compound; symmetry; functional; shortest Co–Co distance [Å]; d_NN(Er–Co) [Å]; d_NN(Er–Te) [Å]
Er5Co2Te2; No. 63; r2SCAN; 2.36; 2.78; 3.12